Ta8Pd in I4/mmm, (100) surface, 19.3 Å film by DFT (PBEsol) -> surface energy 3.38 J/m2
Sr2Pd4P3(100) surface in #119, 8.4 Å thick film by r2SCAN+rVV10 -> surface energy 1.40 J/m2
Cs2AgF4 in I4/mmm, (001) surface, 14.4 Å film by optPBE-vdW (remark: doubtful: it includes the strain energy of another functional's geometry) -> surface energy 0.23 J/m2
IrSn4 in P4/nbm, (100) surface, 12.7 Å film by DFT (LDA) (remark: doubtful: it includes the strain energy of another functional's geometry) -> surface energy 1.17 J/m2